First-principles data

With r2SCAN+rVV10, we obtain for wurtzite gallium arsenide in P63mc a density of 5.33 g/cm³, a ΔE vs. competing phases of 12 meV per atom and an E_coh per atom of 3.47 eV atom⁻¹. In the lab, GaAs (F-43m) shows a density of 5.32 g/cm³ (semi-insulating). In the lab, GaAs (zincblende, F-43m) shows a cohesive energy of 155 kcal/mol. With PBEsol with ACBN0's U's, we obtain for zircon-type scandium vanadate a mean Hubbard parameter U for the p states of the most electronegative anion (ACBN0) of 8.2 eV.